Simulation summary

At the r2SCAN ΔSCF level, an In atom (with a share of the trapped electrons; neighbours O at 2.15, 2.17, 2.27 and 2.35 Å; nearest metal Zn at 2.69 Å; 3.96 Å from the defect) at interstitial H (charge -1; as a hydroxyl; nearest metals Ga at 2.3 Å, Ga at 2.4 Å, Ga at 2.7 Å, Zn at 2.7 Å and Zn at 2.7 Å) in a-InGaZnO4 (remark: not checked against measurements; a learned potential made the glass; the structure isn't a minimum in HSE06; it may ionize in a larger cell; metals trap two of the electrons, and in HSE06 such forms are almost never as stable as charge +1; includes a lasting rearrangement of the glass; without the cell's charged background, about 0.2 eV higher per unit of positive charge) shows an In 3d XPS binding energy shift vs. the mean over In atoms in the defect-free film of -0.35 eV.